Crystal  Space group  Functional  Remark  ΔEf [eV/atom]
Ti2TaS2Se4  No. 156  rev-vdW-DF2  -  -1.06
CaCu2Se2  No. 164  PBEsol+D3(BJ)  doubtful: it includes the strain energy of another functional's geometry  -0.80
Ir2PtNi  P4/mmm  vdW-DF2  doubtful: it includes the strain energy of another functional's geometry  0.21
TaMoIrRh  No. 47  PET-OMat-S (machine-learned potential)  -  -0.42